crystal  symmetry  method  result
tetragonal PdCuRb2F6  I4/mmm  r²SCAN+U  Rb 4p orbital occupancy per atom 6.0; normalized first moment of the occupied Rb 4p projected density of states about the VBM -8.90 eV; Cu 3d orbital occupancy per atom 9.1; normalized first moment of the occupied Cu 3d projected density of states about the VBM -3.60 eV; Pd 4d orbital occupancy per atom 8.3; normalized first moment of the occupied Pd 4d projected density of states about the VBM -1.95 eV
triclinic C26H28CoF2N4O10  P-1  r²SCAN+rVV10  C 2p orbital occupancy per atom 2.6; normalized first moment of the occupied C 2p projected density of states about the VBM -5.78 eV; O 2p orbital occupancy per atom 4.8; normalized first moment of the occupied O 2p projected density of states about the VBM -4.56 eV; F 2p orbital occupancy per atom 5.3; normalized first moment of the occupied F 2p projected density of states about the VBM -6.70 eV
tetragonal BeCdS2  P-4m2  DFT-r2SCAN  Cd 4d orbital occupancy per atom 10; normalized first moment of the occupied Cd 4d projected density of states about the VBM -7.89 eV; S 3p orbital occupancy per atom 4.9; normalized first moment of the occupied S 3p projected density of states about the VBM -2.60 eV
monoclinic CaLiI3  P21/m  r²SCAN+rVV10  I 5p orbital occupancy per atom 5.7; normalized first moment of the occupied I 5p projected density of states about the VBM -1.28 eV
monoclinic CsTi2P3O10F4  P2/c  DFT-r2SCAN  O 2p orbital occupancy per atom 5.0; normalized first moment of the occupied O 2p projected density of states about the VBM -2.76 eV; F 2p orbital occupancy per atom 5.5; normalized first moment of the occupied F 2p projected density of states about the VBM -3.86 eV
orthorhombic Pt3Rh3Ni2  Pmmm  DFT-r2SCAN  Ni 3d orbital occupancy per atom 8.7; occupied Ni 3d band center relative to the Fermi level -2.20 eV; Rh 4d orbital occupancy per atom 8.2; occupied Rh 4d band center relative to the Fermi level -2.89 eV; Pt 5d orbital occupancy per atom 8.9; occupied Pt 5d band center relative to the Fermi level -3.86 eV
rhombohedral Pd4Ni  R-3m  DFT-r2SCAN  Ni 3d orbital occupancy per atom 8.6; occupied Ni 3d band center relative to the Fermi level -2.30 eV; Pd 4d orbital occupancy per atom 9.3; occupied Pd 4d band center relative to the Fermi level -2.69 eV
monoclinic SnSrBr4  C2/m  r²SCAN+rVV10  Sn 5s orbital occupancy per atom 2.0; normalized first moment of the occupied Sn 5s projected density of states about the VBM -4.94 eV; Sn 5p orbital occupancy per atom 1.4; Br 4p orbital occupancy per atom 5.5; normalized first moment of the occupied Br 4p projected density of states about the VBM -2.24 eV
hexagonal FeMnSi  P-62m  DFT-r2SCAN  Mn 3d orbital occupancy per atom 5.8; occupied Mn 3d band center relative to the Fermi level -2.46 eV; Fe 3d orbital occupancy per atom 7.0; occupied Fe 3d band center relative to the Fermi level -2.12 eV; Si 3p orbital occupancy per atom 3.2; occupied Si 3p band center relative to the Fermi level -4.17 eV
tetragonal GaFeY2C  P4/mmm  DFT-r2SCAN  Ga 4p orbital occupancy per atom 2.4; occupied Ga 4p band center relative to the Fermi level -1.71 eV; C 2p orbital occupancy per atom 3.5; occupied C 2p band center relative to the Fermi level -3.03 eV
orthorhombic MoPa2PbO8  Cmmm  DFT-r2SCAN  Pa 5f orbital occupancy per atom 1.5; normalized first moment of the occupied Pa 5f projected density of states about the VBM -3.74 eV; Mo 4d orbital occupancy per atom 3.7; normalized first moment of the occupied Mo 4d projected density of states about the VBM -3.42 eV; O 2p orbital occupancy per atom 4.7; normalized first moment of the occupied O 2p projected density of states about the VBM -4.17 eV
BaLaMnTe4  P21/m  r²SCAN+rVV10  Ba 5p orbital occupancy per atom 6.0; normalized first moment of the occupied Ba 5p projected density of states about the VBM -13.63 eV; La 5d orbital occupancy per atom 1.9; La 4f orbital occupancy per atom 0.2; normalized first moment of the occupied La 4f projected density of states about the VBM -1.60 eV; Mn 3d orbital occupancy per atom 5.5
Sc3TlC  Pm-3m  DFT-r2SCAN  Sc 3d orbital occupancy per atom 1.7; occupied Sc 3d band center relative to the Fermi level -2.02 eV; Tl 6s orbital occupancy per atom 1.4; occupied Tl 6s band center relative to the Fermi level -7.03 eV; Tl 6p orbital occupancy per atom 2.9; occupied Tl 6p band center relative to the Fermi level -1.61 eV
orthorhombic Pt2BaB  Ima2  DFT-r2SCAN  Ba 5p orbital occupancy per atom 6.0; occupied Ba 5p band center relative to the Fermi level -13.84 eV; Pt 5d orbital occupancy per atom 9.0; occupied Pt 5d band center relative to the Fermi level -3.50 eV; B 2p orbital occupancy per atom 2.6; occupied B 2p band center relative to the Fermi level -4.06 eV
orthorhombic Sc3GeC  Cmcm  DFT-r2SCAN  Sc 3d orbital occupancy per atom 1.8; occupied Sc 3d band center relative to the Fermi level -2.10 eV; Ge 4s orbital occupancy per atom 1.5; occupied Ge 4s band center relative to the Fermi level -8.64 eV; Ge 4p orbital occupancy per atom 3.4; occupied Ge 4p band center relative to the Fermi level -2.44 eV
monoclinic Co2Er3Ge4  C2/m  DFT-r2SCAN  Ge 4p orbital occupancy per atom 3.0; occupied Ge 4p band center relative to the Fermi level -3.17 eV